r²SCAN+rVV10 gives a slab model of the monoclinic Hf0.5Zr0.5O2 (-111) surface (P21/c, free-standing, 6 cation layers) (Hf and Zr in alternate planes, bare, doped with 2 Gd for Hf and 1 O vacancy per 44 Å² cell, dopants in the second cation layer) (remark: not checked against measurements; includes a move of the O vacancy to the surface) an average effective coordination number of Gd of 7.15, a mean distance from Gd to its bonded neighbours of 2.314 Å, an average Bader charge on the gadolinium atoms of 2.12 e, a Gd–Gd nearest-neighbour separation of 3.66 Å, a separation of the closest Gd–V_O pair of 4.54 Å and a mean Δ(bond vector) far from dopants of 0.08 Å.